Simulation summary

DFT (LDA) run on Mo₅Al₃ (space group I4/mcm) finished: DOS near EF (about ±0.4 eV) = 0.584 states/eV per atom
DFT (r2SCAN) run on Ti₃C₂Si (space group P6₃/mmc), +1.6% (0001) biaxial strain, out-of-plane dimension fixed finished: DOS near EF (about ±0.4 eV) = 0.311 states/eV per atom
DFT-PBEsol run on NbWMo₂Ge₈ (space group Pmmm), uniaxial [100] strain of +1% finished: DOS near EF (about ±0.4 eV) = 0.292 states/eV per atom, E_strain = 0.959 meV/atom, uniaxial stress (tension positive) = 2.236 GPa
LDA+U run on HFeS2 (space group P-1), at 6 GPa finished: DOS near EF (about ±0.4 eV) = 0.274 states/eV per atom